Calculated properties

With optB88-vdW//r2SCAN+rVV10, we obtain for the reaction Ru(dmbd)(CO)3 → Ru(dmbd)(CO)2* + CO (Ru(dmbd)(CO)3 = tricarbonyl(2,3-dimethylbutadiene)ruthenium) at a full inhibitor layer of acetic acid (bound by AcOH + OH* → C2H3O2* + H2O; 3.4 per nm²), less one molecule per cell, on amorphous SiO2 with 4.1 OH per nm² (1.45 nm² cell) (remark: not checked against measurements; one patch of a glass that a learned potential made; the slab has a lower form) a transition-state energy (relative to the separated reactants) of 0.72 eV, an activation barrier (from the adsorbed state) of 1.69 eV, a reaction energy (from the separated reactants to the adsorbed products) of 0.68 eV and a reaction energy (from the separated reactants to the separated products) of 0.93 eV. With ωB97M-V//r2SCAN+rVV10, we obtain for the reaction [C5H7O2]* + Mo(MeCp)(CO)2(NO) → [C5H7O2]Mo(MeCp)(CO)(NO)* + CO (Mo(MeCp)(CO)2(NO) = dicarbonyl(methylcyclopentadienyl)(nitrosyl)molybdenum) at a full inhibitor layer of acetylacetone (enol) (bound by Hacac + OH* → C5H7O2* + H2O; 3.6 per nm²), less one molecule per cell, on amorphous Al₂O₃ with 7.2 OH per 100 Å² of surface (in-plane cell area 1.11 nm²) (remark: not checked against measurements; an unconfirmed saddle; one patch of a glass that a learned potential made; the slab has a lower form) a transition-state energy (relative to the separated reactants) of 1.45 eV and an activation barrier (from the adsorbed state) of 2.19 eV. Calculations on the reaction Mo(CO)6 → Mo(CO)5* + CO* at a full inhibitor layer of pyrrole (bound by pyrrole → C4H4N* + ½ H2; 4.7 per nm²), less one molecule per cell, on bare W(110) surface (in-plane cell area 1.48 nm²) with optB88-vdW//r2SCAN+rVV10 (remark: not checked against measurements; from a constrained structure, not a true saddle) yield a transition-state energy (relative to the separated reactants) of -0.19 eV, an activation barrier (from the adsorbed state) of 0.81 eV and a shift of the transition-state energy by the inhibitor (inhibited less uninhibited surface, each at its best site) of 4.31 eV. With rev-vdW-DF2//r2SCAN+rVV10, we obtain for the reaction HfCp(NMe2)3 → C11H22HfN3* + H* (by C-H scission; HfCp(NMe2)3 = (cyclopentadienyl)tris(dimethylamido)hafnium) at a full inhibitor layer of 1-hexyne (bound by BuCCH → C6H9* + ½ H2; 6.3 per nm²), less one molecule per cell, on bare Ru(0001) surface (in-plane cell area 1.57 nm²) (remark: not checked against measurements; from a constrained structure, not a true saddle) a transition-state energy (relative to the separated reactants) of 4.97 eV, an activation barrier (from the adsorbed state) of 5.49 eV and a shift of the transition-state energy by the inhibitor (inhibited less uninhibited surface, each at its best site) of 7.31 eV. Calculations on the reaction N-H* + Mo(NtBu)2(NMe2)2 → N-Mo(NtBu)2(NMe2)* + HNMe2 (Mo(NtBu)2(NMe2)2 = bis(tert-butylimido)bis(dimethylamido)molybdenum) at a full inhibitor layer of butanal (bound by butanal → C4H8O*; 0.9 per nm²) on amorphous Si3N4 with 4.3 NH2 and 4.3 NH per nm² (1.16 nm² cell) with rev-vdW-DF2//r2SCAN+rVV10 (remark: not checked against measurements; its edge-sharing tetrahedra may be unusually reactive; one patch of a glass that a learned potential made; the slab has a lower form) yield a transition-state energy (relative to the separated reactants) of -0.21 eV, a shift of the transition-state energy by the inhibitor (inhibited less uninhibited surface, each at its best site) of 0.02 eV, a reaction energy (from the separated reactants to the adsorbed products) of -0.89 eV and a reaction energy (from the separated reactants to the separated products) of -0.56 eV.